We ran GGA-PBEsol on Cu2ZnZrSe4 (I-42m) and found that its volume is 22.5 Å³ per atom.
We ran PET-OMat-S (machine-learned potential) on Fe1 Nb1 Pd1 Pt1 (I-4m2) and found that its volume is 15.1 Å³ per atom.